crystal  space group  system  method  remark  result  experiment
CaTe  R-3m  -  r²SCAN+D3(BJ)  doubtful: the cell is unstable against strain in DFT  c<sub>11</sub> 42.55 GPa; c<sub>12</sub> 38.38 GPa; c<sub>13</sub> 0.78 GPa; c<sub>33</sub> 12.10 GPa; c<sub>44</sub> -2.96 GPa  -
Ti<sub>4</sub>ZnRh  P4/nmm  -  WC  -  N(E) within ~0.4 eV of E<sub>F</sub> 0.759 states/eV per atom  -
MgFePd<sub>6</sub>  P4/mmm  +2% (001) biaxial strain  PBEsol  -  energy relative to the unstrained structure 4.687 meV atom⁻¹; average in-plane stress (σ<sub>xx</sub> + σ<sub>yy</sub>)/2 (tensile > 0) 2.518 GPa  -
Hf2V3Co  R-3m  -  r2SCAN  -  ΔH<sub>f</sub> -0.16 eV atom⁻¹  -
SnGe<sub>3</sub>Se<sub>3</sub>Te  Amm2  +2% (100) biaxial strain  r²SCAN0  -  calculated energy band gap 0.99 eV  -
Co<sub>2</sub>CuAl<sub>3</sub>  P4/mmm  -0.75% (100) biaxial strain  PBEsol  -  average volume per atom 11.7 Å³ per atom  -
NbSe<sub>2</sub>Cl<sub>2</sub>  -  2D slab, in-plane uniaxial ε = -2%, ⊥ shortest lattice translation  HSE12  -  ionization potential (IP) 6.15 eV  -
Nb<sub>2</sub>NiBi  P2<sub>1</sub>/m  +0.5% (010) biaxial strain  PBEsol  -  calculated energy band gap 0.00 eV  -
Al<sub>2</sub>Ga<sub>2</sub>N<sub>2</sub>PAs  Cm  -  TPSS  doubtful: it includes the strain energy of another functional's geometry  ΔH<sub>f</sub> -0.43 eV atom⁻¹  -
CsRbPb<sub>2</sub>Br<sub>6</sub>  P4/mmm  [110], [001] shear strain component = +2.4%  LDA  -  calculated energy band gap 1.47 eV  -
W2Co3Cu  R-3m  on the lattice of Nb2Co3Cu  PBEsol  -  transverse acoustic velocity v<sub>T</sub> in polycrystalline form 2.926 km/s; elastic-constant Debye temperature T<sub>D</sub> 418.3 K  -
RuAg<sub>2</sub>O<sub>2</sub>F<sub>4</sub>  C2/m  -  LDA  -  ΔH<sub>f</sub> -1.25 eV atom⁻¹  -
HfZrAg  P4/nmm  -  SG4  doubtful: it includes the strain energy of another functional's geometry  energy relative to the ordered P4/mmm structure 1.034 meV atom⁻¹  -
Zr<sub>5</sub>Tl  Cmmm  +0.8% (010) biaxial strain  r2SCAN  -  N(E) within ~0.2 eV of E<sub>F</sub> 1.129 states/eV per atom; energy relative to the unstrained structure 0.969 meV atom⁻¹; average in-plane stress (σ<sub>xx</sub> + σ<sub>yy</sub>)/2 (tensile > 0) 0.692 GPa  -
Ti<sub>3</sub>Mo<sub>2</sub>Ru<sub>5</sub>  P4/mmm  -  PBEsol  -  N(E) within ~0.2 eV of E<sub>F</sub> 0.685 states/eV per atom; Voigt–Reuss–Hill shear modulus 107.5 GPa; VRH Young's modulus 283.4 GPa; c<sub>11</sub> 427.6 GPa; c<sub>12</sub> 151.6 GPa; c<sub>13</sub> 200.8 GPa  -
Mn<sub>2</sub>FeAs  F-43m  +1% strain applied along the [111] axis  OFR2  doubtful  calculated energy band gap 0.00 eV  -
MoPO5  C2/c  -  PBEsol+SOC  -  magnetic moment 0.14 μB/atom  -
α-AlH<sub>3</sub>  -  under an applied pressure of 15 GPa  PBEsol  -  volume change -20.42 %  -
Y<sub>2</sub>Ag<sub>2</sub>Cd<sub>3</sub>  C2/m  -  r2SCAN  -  density 7.655 g/cc; mean nearest-neighbour (NN) spacing 2.883 angstrom; lattice parameter a 10.03 angstrom; b-axis length 4.627 angstrom; lattice constant c 7.283 angstrom; ∠(a, c) of the conventional cell 110.3 degrees  -
N  C2/c  at 6 GPa  HSE06+BSE  -  lowest direct exciton binding energy 4.476 eV; E<sub>X</sub> (lowest bright state) 7.376 eV; refractive index at 589 nm including excitonic effects 1.559  N2 (solid) at ambient pressure: refractive index 1.22 (at 488 nm, 60 K)
LuInS<sub>3</sub>  Cmc2<sub>1</sub>  -  PET-OMAD-S+D3(BJ) (machine-learned potential)  -  Voigt–Reuss–Hill shear modulus 13.91 GPa; VRH Young's modulus 36.94 GPa; Voigt-Reuss-Hill Poisson ratio ν<sub>VRH</sub> 0.328  -
Zr<sub>3</sub>TaC<sub>2</sub>N<sub>2</sub>  R-3m  -  PBEsol  -  average volume per atom 11.8 Å³ per atom  -
Mo4RhPt  F-43m  -  PET-OMat-S (machine-learned potential)  -  Voigt–Reuss–Hill shear modulus 54.85 GPa; VRH Young's modulus 151.9 GPa; c<sub>11</sub> 311.7 GPa; c<sub>12</sub> 174.0 GPa; c<sub>44</sub> 47.09 GPa; Voigt-Reuss-Hill Poisson ratio ν<sub>VRH</sub> 0.385  -
CdTe  R3m  -  r2SCAN  -  calculated smallest valence-to-conduction band gap at the same k-point 1.195 eV  CdTe (zincblende, F-43m): band gap 1.43 eV (298 K)
Ge<sub>2</sub>SeTe  -  2D slab, under an in-plane biaxial strain of -0.75%  HSE06  -  electron affinity χ 3.24 eV  -
NaSr<sub>2</sub>Fe<sub>2</sub>N<sub>3</sub>  C2/c  -  HSE06  -  calculated smallest valence-to-conduction band gap at the same k-point 1.763 eV; max. atomic spin moment m<sub>s</sub> 3.075 Bohr magnetons  -
RuCo<sub>3</sub>Ag  R3m  under an applied pressure of 4 GPa  PET-OMat-S (machine-learned potential)  -  average volume per atom 12.7 Å³ per atom  -
Sn<sub>4</sub>STe<sub>3</sub>  R3m  -  PBEsol  -  c<sub>44</sub> 38.69 GPa; Voigt-Reuss-Hill Poisson ratio ν<sub>VRH</sub> 0.266; polycrystalline longitudinal sound velocity 3.320 km/s; transverse acoustic velocity v<sub>T</sub> in polycrystalline form 1.874 km/s; elastic-constant Debye temperature T<sub>D</sub> 199.6 K  -
Cu2AlBS4  P1  -  r2SCAN  -  ΔH<sub>f</sub> -0.65 eV atom⁻¹  -
MoNi2Ga  P4/mmm  -  LDA  -  N(E) within ~0.2 eV of E<sub>F</sub> 0.782 states/eV per atom; average Fermi velocity 3.900 10⁵ m/s  -
Hf<sub>4</sub>C<sub>3</sub>S  Cmmm  -  MACE-MPA-0 (machine-learned potential)  without LO-TO splitting  top zone-centre optical mode 585 cm⁻¹  -
Bi<sub>3</sub>AsS<sub>3</sub>  P2<sub>1</sub>/m  -  r2SCAN  -  elastic-constant Debye temperature T<sub>D</sub> 158.1 K  -